Within r2SCAN+rVV10//rev-vdW-DF2, CO-covered Ir(111) (A = 1.03 nm²) is found to have an average binding energy per adsorbate at 1.0 per nm², with negative meaning bound of -2.43 eV, an average binding energy per adsorbate at 3.9 per nm², with negative meaning bound of -2.40 eV, an average binding energy per adsorbate at 5.8 per nm², with negative meaning bound of -2.34 eV, an average binding energy per adsorbate at 7.8 per nm², with negative meaning bound of -2.28 eV, an average binding energy per adsorbate at 9.7 per nm², with negative meaning bound of -2.18 eV and an average binding energy per adsorbate at 11.6 per nm², with negative meaning bound of -2.05 eV. a single Mo-for-Ni substitution 4.2 Å under the mixed Al–Ni termination of NiAl(110) was studied in rev-vdW-DF2 (remark: this method missed its lab check on pure metals), where its formation energy of substitutional Mo on the Ni site, referenced to solid Mo and ferromagnetic solid Ni equals 1.75 eV. Within LAK on r2SCAN geometries, an In atom (bonded to 6 O at 2.04 to 2.49 Å) in In-Zn-O in the amorphous phase (In:Zn at. ratio 1:1) (defect-free quenched configuration #4) (remark: such values missed their lab check, which had only other elements; a learned potential made the glass) is found to have an indium-115 quadrupolar coupling C_Q of -349 MHz. one Nb atom on free-standing graphene with a four-atom hole (one C and its three neighbours) (where it lands) was studied in r2SCAN+rVV10, where its q$_{Bader}$(Nb) equals 1.67 e and its closest Nb–C distance equals 2.12 Å. Within r2SCAN with half a core hole, an O atom (neighbours Ga at 1.83 Å (which has 4 O), In at 2.15 Å (6 O), In at 2.17 Å (6 O)) in In-Ga-O in the amorphous phase (In:Ga at. ratio 1:1) (quenched sample no. 3, free of defects, convolved with a 1 eV broadening function, energies calibrated on the observed peak of ZnO) (remark: not checked against measurements; a learned potential made the glass) is found to have an O K-edge absorption cross section at the 1st of 2 peaks of 1.15 Mb and an O K-edge XAS peak cross-section (peak 2 of 2) of 0.67 Mb. Within rev-vdW-DF2//r2SCAN+rVV10, the reaction WCl5 → WCl4* + Cl* at a full inhibitor layer of acetylacetone (enol) (bound by Hacac → C5H7O2* + ½ H2; 2.7 per nm²) on clean W(110) surface (supercell area of 1.48 nm²) (remark: not checked against measurements) is found to have an E(adsorbed products) − E(separated reactants) of -0.36 eV. The ligand transfer F* + Al(CH3)3 → CH3* + AlF(CH3)2, which hands CH3 to a top Si atom (originally bonded to 3 O and 1 F) on amorphous SiO$_{2}$ surface with an F coverage of 4.1 nm⁻² (cell area 1.45 nm²) was studied in r2SCAN+rVV10 (remark: not checked against measurements; one patch of a glass that a learned potential made), where its E$_{ads}$ before reaction (negative = bound) equals -0.64 eV, its ΔE$_{r}$ from isolated reactants to desorbed products equals -0.70 eV, its energy change from the separated reactants to the products as adsorbed, desorption not included equals -1.39 eV and its energy to desorb the gaseous product equals 0.70 eV. Within r2SCAN+rVV10, Ge-alloyed polar Pca2₁ ZrO$_{2}$ with Ge on 6.25% of cation sites ((001) film, -2% biaxial strain, one Zr$_{30}$Ge$_{2}$O$_{64}$ SQS) is found to have an effective coordination number (ECN) of Ge of 5.7, an average bond length of Ge of 1.919 Å, an effective coordination number (ECN) of Zr of 6.6, an average bond length of Zr of 2.126 Å, an effective coordination number (ECN) of O of 3.3 and an average bond length of O of 2.106 Å.